First-principles data

* InVO2 (space group C2/m): r²SCAN+U largest sphere-integrated spin magnetic moment 1.51 μ_B
* Nb4MoFe (space group P4/mmm): DFT-r2SCAN largest sphere-integrated spin magnetic moment 2.01 μ_B